Calculated properties

Y3Cu2Al (P4/mmm, no. 123) / PBEsol / volume: 21.0 Å³ per atom